Calculated properties

r2SCAN meta-GGA predicts that SrAgCrSe3 (space group P21/m) has a field gradient Vzz (Cr) of 0.71 ×10²¹ V/m², a field gradient's asymmetry (Cr) of 0.97, a quadrupole coupling size (Cr) of 2.57 MHz and a highest NQR line (Cr) of 1.47 MHz. r2SCAN meta-GGA gives RbSc(SeO₄)₂ (space group P3̄, no. 147) a mean Bader basin volume (Rb) of 27.4 Å³, a mean Bader basin volume (Sc) of 8.4 Å³, a mean Bader basin volume (Se) of 8.4 Å³ and a mean Bader basin volume (O) of 17.4 Å³. r2SCAN meta-GGA gives La₄Rh₂Ag (space group Cc, no. 9) a volume of 27 Å³ per atom. r2SCAN meta-GGA gives Hf₃B₂Bi (space group P6₃/mmc, no. 194) a calculated band gap with spin-orbit coupling of 0.00 eV.